Compound  Symmetry  System  Theory  Maximum host-atom displacement [angstrom]
TaNbN  Cm  neutral Ta interstitial, 27-atom cell  PBE  0.622
Al3InN4  P-43m  neutral N interstitial, 32-atom cell  PBE  0.709
AlIn₂N₅Sc₂  R3m  neutral native N interstitial (Nᵢ), calculated in a cell of 40 atoms  PBEsol  0.337
Cr2CGe MAX phase  P63/mmc  neutral O interstitial, 32-atom cell  PBEsol  0.518